{"compound": "Pb5SSe3Te", "space_group": "Cm, monoclinic", "method": "HSE06", "volume [Å³/atom]": 29.8}
{"compound": "NbCo2", "space_group": "Cmcm", "method": "PBEsol", "magnetic moment [μB/atom]": 0.23}
{"compound": "Cs2UO2Cl4", "space_group": "C2/m, monoclinic", "system": "v(U)^0 defect, cell size N_atoms = 36", "method": "PBEsol", "computed widest gap near the Fermi level [eV]": 0.839, "computed gap between filled and empty levels [eV]": 0.609}
{"compound": "RuNi2Cu", "space_group": "R3m", "system": "(11-20) surface, 6.4 Å film", "method": "PBEsol", "surface energy [J/m2]": 2.54}